Computed values

Formula  Space group  System  Theory  Remark  Result
HfNb3N4  Imm2  -  DFT-LDA  -  density of states within about 0.2 eV of the Fermi level 0.346 states/eV per atom
LiSn2Si4  Amm2  -  PBE+D2  doubtful  density of states within about 0.2 eV of the Fermi level 0.427 states/eV per atom
ZrTa3C4  R-3m  -  GGA-PBEsol  -  density of states within about 0.2 eV of the Fermi level 0.282 states/eV per atom
η-Cu2In  P63/mmc  -  vdW-DF  -  density of states within about 0.2 eV of the Fermi level 0.198 states/eV per atom
Y4AgHg2Cd  R-3m  lattice fixed to that of Y4AgHg2In  r²SCAN  -  density of states within about 0.2 eV of the Fermi level 0.618 states/eV per atom
KLaBi  I4/mmm  +2.25% shear strain between [001] and [100]  GGA-PBE  -  density of states within about 0.2 eV of the Fermi level 0.637 states/eV per atom; energy relative to the unstrained cell 0.526 meV/atom; shear stress 0.185 GPa
CuSn3O4  P4mm  -  PBE+D3(BJ)  -  density of states within about 0.2 eV of the Fermi level 0.214 states/eV per atom
CoNi3GeSi3  Pm  under an applied pressure of 1.5 GPa  r2SCAN+rVV10  -  density of states within about 0.2 eV of the Fermi level 0.255 states/eV per atom